## orthorhombic Ca3Ga4 (Immm, #71)
phonons alone in r2SCAN, at 300 K results
mean free path of electrons at 300 K in r2SCAN, with any correction for spin-orbit coupling: 4.6 nm
phonon-limited resistivity at 300 K in r2SCAN, with any correction for spin-orbit coupling: 47.22 μΩ cm

## rhombohedral Sc2AsS (R-3m, #166)
phonons alone in r2SCAN, at 300 K results
mean free path of electrons at 300 K in r2SCAN, with any correction for spin-orbit coupling: 8.0 nm
phonon-limited resistivity at 300 K in r2SCAN, with any correction for spin-orbit coupling: 18.29 μΩ cm

## hexagonal Nb2CdC (P63/mmc, #194)
phonons alone in r2SCAN, at 300 K results
mean free path of electrons at 300 K in r2SCAN, with any correction for spin-orbit coupling: 6.0 nm
phonon-limited resistivity at 300 K: 50.19 μΩ cm

## orthorhombic Cs3Ag7 (Cmmm, #65)
phonons alone in r2SCAN, at 300 K results
mean free path of electrons at 300 K in r2SCAN, with any correction for spin-orbit coupling: 8.5 nm
phonon-limited resistivity at 300 K in r2SCAN, with any correction for spin-orbit coupling: 50.32 μΩ cm

## cubic ZrTi3N4 (Pm-3m, #221)
phonons alone in r2SCAN, at 300 K results
mean free path of electrons at 300 K in r2SCAN, with any correction for spin-orbit coupling: 2.9 nm
phonon-limited resistivity at 300 K: 22.44 μΩ cm

## hexagonal Ni3InSn2 (P6/mmm, #191)
the Boltzmann equation for a metal (on r2SCAN's electron-phonon coupling, with PBEsol's spin-orbit correction) results
mean free path of electrons at 300 K in r2SCAN, with any correction for spin-orbit coupling: 18.9 nm
phonon-limited resistivity at 300 K in r2SCAN, with any correction for spin-orbit coupling: 8.75 μΩ cm
resistivity at 300 K of a square wire 8 nm wide in r2SCAN, with any correction for spin-orbit coupling: 10.4 μΩ cm
Drude lifetime of the electrons at 300 K in r2SCAN, with any correction for spin-orbit coupling: 28.4 fs
ratio of the highest to the lowest resistivity by direction: 4.81
phonon-limited resistivity at 300 K along the best direction: 4.13 μΩ cm

## orthorhombic Sc2InO (Cmcm, #63)
phonons alone in r2SCAN, at 300 K results
mean free path of electrons at 300 K in r2SCAN, with any correction for spin-orbit coupling: 6.0 nm
phonon-limited resistivity at 300 K: 45.81 μΩ cm

## rhombohedral Sc2GeS (R-3m, #166)
phonons alone in r2SCAN, at 300 K results
mean free path of electrons at 300 K in r2SCAN, with any correction for spin-orbit coupling: 14.1 nm
phonon-limited resistivity at 300 K: 25.82 μΩ cm

## hexagonal LiAgGa (P63/mmc, #194)
phonons alone in r2SCAN, at 300 K results
mean free path of electrons at 300 K in r2SCAN, with any correction for spin-orbit coupling: 9.1 nm
phonon-limited resistivity at 300 K: 12.14 μΩ cm

## tetragonal BiIn4Se3 (I4/mmm, #139)
the Boltzmann equation for a metal (on r2SCAN's electron-phonon coupling, with PBEsol's spin-orbit correction) results
mean free path of electrons at 300 K in r2SCAN, with any correction for spin-orbit coupling: 3.7 nm
phonon-limited resistivity at 300 K in r2SCAN, with any correction for spin-orbit coupling: 49.19 μΩ cm
resistivity at 300 K of a square wire 8 nm wide in r2SCAN, with any correction for spin-orbit coupling: 64.6 μΩ cm
Drude lifetime of the electrons at 300 K in r2SCAN, with any correction for spin-orbit coupling: 4.0 fs
ratio of the highest to the lowest resistivity by direction: 1.15
phonon-limited resistivity at 300 K along the best direction: 47.00 μΩ cm

## monoclinic YZn11Al (C2/m, #12)
phonons alone in r2SCAN, at 300 K results
mean free path of electrons at 300 K in r2SCAN, with any correction for spin-orbit coupling: 12.1 nm
phonon-limited resistivity at 300 K: 13.71 μΩ cm

## tetragonal YZr4N4 (I4/m, #87)
phonons alone in r2SCAN, at 300 K results
mean free path of electrons at 300 K in r2SCAN, with any correction for spin-orbit coupling: 5.8 nm
phonon-limited resistivity at 300 K: 32.39 μΩ cm

## HfTe (P4/nmm)
the Boltzmann equation for a metal (on r2SCAN's electron-phonon coupling, with PBEsol's spin-orbit correction) results
mean free path of electrons at 300 K in r2SCAN, with any correction for spin-orbit coupling: 4.4 nm
phonon-limited resistivity at 300 K in r2SCAN, with any correction for spin-orbit coupling: 117.06 μΩ cm
resistivity at 300 K of a square wire 8 nm wide in r2SCAN, with any correction for spin-orbit coupling: 132.8 μΩ cm
Drude lifetime of the electrons at 300 K in r2SCAN, with any correction for spin-orbit coupling: 10.4 fs
ratio of the highest to the lowest resistivity by direction: 1.55
phonon-limited resistivity at 300 K along the best direction: 103.23 μΩ cm

## tetragonal Ag2CuSbTe4 (I-42m, #121)
the Boltzmann equation for a metal (on r2SCAN's electron-phonon coupling, with PBEsol's spin-orbit correction) results
mean free path of electrons at 300 K in r2SCAN, with any correction for spin-orbit coupling: 5.6 nm
phonon-limited resistivity at 300 K in r2SCAN, with any correction for spin-orbit coupling: 135.68 μΩ cm
resistivity at 300 K of a square wire 8 nm wide in r2SCAN, with any correction for spin-orbit coupling: 178.6 μΩ cm
Drude lifetime of the electrons at 300 K: 15.6 fs
ratio of the highest to the lowest resistivity by direction in r2SCAN, with any correction for spin-orbit coupling: 1.70
phonon-limited resistivity at 300 K along the best direction in r2SCAN, with any correction for spin-orbit coupling: 117.00 μΩ cm

## rhombohedral Zr3NbC4 (R-3m, #166)
phonons alone in r2SCAN, at 300 K results
mean free path of electrons at 300 K in r2SCAN, with any correction for spin-orbit coupling: 4.8 nm
phonon-limited resistivity at 300 K: 36.96 μΩ cm

## rhombohedral Ti2AsTe2 (R-3m, #166)
the Boltzmann equation for a metal (on r2SCAN's electron-phonon coupling, with PBEsol's spin-orbit correction) results
mean free path of electrons at 300 K in r2SCAN, with any correction for spin-orbit coupling: 4.3 nm
phonon-limited resistivity at 300 K in r2SCAN, with any correction for spin-orbit coupling: 59.01 μΩ cm
resistivity at 300 K of a square wire 8 nm wide in r2SCAN, with any correction for spin-orbit coupling: 59.3 μΩ cm
Drude lifetime of the electrons at 300 K in r2SCAN, with any correction for spin-orbit coupling: 9.5 fs
ratio of the highest to the lowest resistivity by direction: 5.98
phonon-limited resistivity at 300 K along the best direction: 42.63 μΩ cm

## tetragonal ThSbTe (P4/nmm, #129)
the Boltzmann equation for a metal (on r2SCAN's electron-phonon coupling, with PBEsol's spin-orbit correction) results
mean free path of electrons at 300 K in r2SCAN, with any correction for spin-orbit coupling: 7.3 nm
phonon-limited resistivity at 300 K: 32.43 μΩ cm
resistivity at 300 K of a square wire 8 nm wide in r2SCAN, with any correction for spin-orbit coupling: 43.2 μΩ cm
Drude lifetime of the electrons at 300 K in r2SCAN, with any correction for spin-orbit coupling: 10.1 fs
ratio of the highest to the lowest resistivity by direction in r2SCAN, with any correction for spin-orbit coupling: 26.19
phonon-limited resistivity at 300 K along the best direction in r2SCAN, with any correction for spin-orbit coupling: 22.03 μΩ cm

## ScRh6Ge4 (P-6m2)
phonons alone in r2SCAN, at 300 K results
mean free path of electrons at 300 K in r2SCAN, with any correction for spin-orbit coupling: 6.9 nm
phonon-limited resistivity at 300 K in r2SCAN, with any correction for spin-orbit coupling: 39.86 μΩ cm

## rhombohedral Ti3ON (R3c, #161)
phonons alone in r2SCAN, at 300 K results
mean free path of electrons at 300 K in r2SCAN, with any correction for spin-orbit coupling: 2.3 nm
phonon-limited resistivity at 300 K: 72.92 μΩ cm

## tetragonal YPd5Sn (P4/mmm, #123)
the Boltzmann equation for a metal (on r2SCAN's electron-phonon coupling, with PBEsol's spin-orbit correction) results
mean free path of electrons at 300 K in r2SCAN, with any correction for spin-orbit coupling: 35.4 nm
phonon-limited resistivity at 300 K: 7.42 μΩ cm
resistivity at 300 K of a square wire 8 nm wide in r2SCAN, with any correction for spin-orbit coupling: 31.3 μΩ cm
Drude lifetime of the electrons at 300 K in r2SCAN, with any correction for spin-orbit coupling: 41.3 fs
ratio of the highest to the lowest resistivity by direction in r2SCAN, with any correction for spin-orbit coupling: 1.13
phonon-limited resistivity at 300 K along the best direction in r2SCAN, with any correction for spin-orbit coupling: 7.14 μΩ cm

## orthorhombic K3Au7 (Cmmm, #65)
the Boltzmann equation for a metal (on r2SCAN's electron-phonon coupling, with PBEsol's spin-orbit correction) results
mean free path of electrons at 300 K in r2SCAN, with any correction for spin-orbit coupling: 10.7 nm
phonon-limited resistivity at 300 K in r2SCAN, with any correction for spin-orbit coupling: 34.08 μΩ cm
resistivity at 300 K of a square wire 8 nm wide in r2SCAN, with any correction for spin-orbit coupling: 34.7 μΩ cm
Drude lifetime of the electrons at 300 K in r2SCAN, with any correction for spin-orbit coupling: 12.9 fs
ratio of the highest to the lowest resistivity by direction: 3.82
phonon-limited resistivity at 300 K along the best direction: 18.97 μΩ cm

## orthorhombic La3AgO (Cmcm, #63)
phonons alone in r2SCAN, at 300 K results
mean free path of electrons at 300 K in r2SCAN, with any correction for spin-orbit coupling: 1.7 nm
phonon-limited resistivity at 300 K: 132.87 μΩ cm

## rhombohedral NbMo2C2 (R-3m, #166)
phonons alone in r2SCAN, at 300 K results
mean free path of electrons at 300 K in r2SCAN, with any correction for spin-orbit coupling: 3.4 nm
phonon-limited resistivity at 300 K: 25.78 μΩ cm

## Hf3ZrC4 (Pm-3m)
the Boltzmann equation for a metal (on r2SCAN's electron-phonon coupling, with PBEsol's spin-orbit correction) results
mean free path of electrons at 300 K in r2SCAN, with any correction for spin-orbit coupling: 23.5 nm
phonon-limited resistivity at 300 K in r2SCAN, with any correction for spin-orbit coupling: 16.91 μΩ cm
resistivity at 300 K of a square wire 8 nm wide in r2SCAN, with any correction for spin-orbit coupling: 47.0 μΩ cm
Drude lifetime of the electrons at 300 K in r2SCAN, with any correction for spin-orbit coupling: 28.7 fs
ratio of the highest to the lowest resistivity by direction in r2SCAN, with any correction for spin-orbit coupling: 1.00
phonon-limited resistivity at 300 K along the best direction in r2SCAN, with any correction for spin-orbit coupling: 16.91 μΩ cm

## cubic Sr3Ta4O12 (Im-3, #204)
the Boltzmann equation for a metal (on r2SCAN's electron-phonon coupling, with PBEsol's spin-orbit correction) results
mean free path of electrons at 300 K in r2SCAN, with any correction for spin-orbit coupling: 15.0 nm
phonon-limited resistivity at 300 K: 15.60 μΩ cm
resistivity at 300 K of a square wire 8 nm wide in r2SCAN, with any correction for spin-orbit coupling: 32.9 μΩ cm
Drude lifetime of the electrons at 300 K in r2SCAN, with any correction for spin-orbit coupling: 23.3 fs
ratio of the highest to the lowest resistivity by direction in r2SCAN, with any correction for spin-orbit coupling: 1.00
phonon-limited resistivity at 300 K along the best direction in r2SCAN, with any correction for spin-orbit coupling: 15.60 μΩ cm

## orthorhombic Ti6Ge5 (Ibam, #72)
phonons alone in r2SCAN, at 300 K results
mean free path of electrons at 300 K in r2SCAN, with any correction for spin-orbit coupling: 1.5 nm
phonon-limited resistivity at 300 K in r2SCAN, with any correction for spin-orbit coupling: 175.29 μΩ cm

## V5P2N (Pbam)
phonons alone in r2SCAN, at 300 K results
mean free path of electrons at 300 K in r2SCAN, with any correction for spin-orbit coupling: 2.6 nm
phonon-limited resistivity at 300 K in r2SCAN, with any correction for spin-orbit coupling: 114.83 μΩ cm

## tetragonal BaMg2Si2 (I4/mmm, #139)
phonons alone in r2SCAN, at 300 K results
mean free path of electrons at 300 K in r2SCAN, with any correction for spin-orbit coupling: 10.5 nm
phonon-limited resistivity at 300 K in r2SCAN, with any correction for spin-orbit coupling: 64.88 μΩ cm

## rock-salt SnAs (Fm-3m, #225)
the Boltzmann equation for a metal (on r2SCAN's electron-phonon coupling, with PBEsol's spin-orbit correction) results
mean free path of electrons at 300 K in r2SCAN, with any correction for spin-orbit coupling: 10.1 nm
phonon-limited resistivity at 300 K: 9.63 μΩ cm
resistivity at 300 K of a square wire 8 nm wide in r2SCAN, with any correction for spin-orbit coupling: 16.1 μΩ cm
Drude lifetime of the electrons at 300 K in r2SCAN, with any correction for spin-orbit coupling: 6.6 fs
ratio of the highest to the lowest resistivity by direction in r2SCAN, with any correction for spin-orbit coupling: 1.00
phonon-limited resistivity at 300 K along the best direction in r2SCAN, with any correction for spin-orbit coupling: 9.63 μΩ cm
experiment: resistivity = 50 μΩ cm (298 K)

## CaCu5-type SrCu5 (P6/mmm)
phonons alone in r2SCAN, at 300 K results
mean free path of electrons at 300 K in r2SCAN, with any correction for spin-orbit coupling: 12.2 nm
phonon-limited resistivity at 300 K in r2SCAN, with any correction for spin-orbit coupling: 10.27 μΩ cm

## orthorhombic Ta3Mo (Cmmm, #65)
the Boltzmann equation for a metal (on r2SCAN's electron-phonon coupling, with PBEsol's spin-orbit correction) results
mean free path of electrons at 300 K in r2SCAN, with any correction for spin-orbit coupling: 4.8 nm
phonon-limited resistivity at 300 K in r2SCAN, with any correction for spin-orbit coupling: 14.48 μΩ cm
resistivity at 300 K of a square wire 8 nm wide in r2SCAN, with any correction for spin-orbit coupling: 18.0 μΩ cm
Drude lifetime of the electrons at 300 K in r2SCAN, with any correction for spin-orbit coupling: 6.6 fs
ratio of the highest to the lowest resistivity by direction: 1.38
phonon-limited resistivity at 300 K along the best direction: 12.08 μΩ cm

## hexagonal LuBeGe (P-6m2, #187)
the Boltzmann equation for a metal (on r2SCAN's electron-phonon coupling, with PBEsol's spin-orbit correction) results
mean free path of electrons at 300 K in r2SCAN, with any correction for spin-orbit coupling: 9.4 nm
phonon-limited resistivity at 300 K: 16.05 μΩ cm
resistivity at 300 K of a square wire 8 nm wide in r2SCAN, with any correction for spin-orbit coupling: 29.2 μΩ cm
Drude lifetime of the electrons at 300 K in r2SCAN, with any correction for spin-orbit coupling: 12.5 fs
ratio of the highest to the lowest resistivity by direction in r2SCAN, with any correction for spin-orbit coupling: 1.24
phonon-limited resistivity at 300 K along the best direction in r2SCAN, with any correction for spin-orbit coupling: 15.00 μΩ cm